Simulation summary

trigonal Hg₄STe₃ in P3m1 was studied in PBEsol, where its heat of formation equals -0.10 eV per atom.
Within PET-OMat-S (machine-learned potential), KLaTe4 in P4/nbm is found to have a heat of formation of -1.02 eV per atom.